{"compound": "SiH(CH₃)₃* → Si(CH₃)₃* + H* on Mo(110) already carrying 2.9 × 10¹⁴ (CH₃)₃CN/cm²", "system": "1.75 nm² cell", "method": "harmonic transition-state theory on rev-vdW-DF2", "remark": "this method missed its lab check on clean surfaces' barriers; any barrier to entering the layer is left out; the saddle is mainly another motion than the bond's breaking; may be too fast, as any rise to the separated fragments isn't counted", "log10 of the reaction probability per collision from the gas (300 °C, if the layer doesn't block it)": -6.9}
{"compound": "step CH₃OH* → CH₂OH* + H* on DMBD-precovered Ru(101̄5) (1.2 DMBD/nm²)", "system": "1.69 nm² cell, dmbd: 2,3-dimethylbutadiene", "method": "harmonic transition-state theory on RPBE//rev-vdW-DF2", "remark": "any barrier to entering the layer is left out", "log10 of the reaction probability per collision from the gas (300 °C, if the layer doesn't block it)": -6.1}